crystal & system & functional & remark & result \\
\hline
InGaZnO₄ in a low-density amorphous state at 5.24 g/cm³ & O atom (bonded to 1 In, 2 Ga and 1 Zn; to 1 In and 2 Ga without the defect; 2.95 Å from the defect) at an O vacancy holding one H (charge -1; as H on metal; the missing O was bonded to 2 In and 1 Zn; nearest metals In at 1.6 Å, In at 1.8 Å, Zn at 2.2 Å, Zn at 2.6 Å and In at 3.4 Å) & r2SCAN meta-GGA & not checked against measurements; a learned potential made the glass; metals trap two of the electrons, and in HSE06 such forms are almost never as stable as charge +1; without the cell's charged background, about 0.2 eV higher per unit of positive charge; with the core hole its sign may differ & initial-state O 1s core-level shift (CLS) from the mean O binding energy in the defect-free film 0.49 eV; initial-state chemical shift of the O 1s XPS binding energy from the same atom's defect-free value 0.52 eV \\
interstitial C at the coincidence interface of B20 CoSi(001) with Ti(0001) & one solute atom per 1.15 nm², matched at 6:15 surface cells, rotated by 0°, Ti strained by 3.4% and -0.5% & r2SCAN meta-GGA & this method missed its lab check; an idealized interface, with no sites tried inside the Ti; the partner has distorted; the host has moments that may be an artifact; the interface was relaxed in a higher electronic state; a lower, rearranged form isn't counted; the conductor would break within itself first & Δ(2γ_int) per solute atom in the Rice-Wang model, solute on the CoSi fracture surface (negative = embrittling) 2.75 eV; solute-induced change in the work of separation per unit area, with the solute left on the CoSi fracture surface 0.38 J/m^2 \\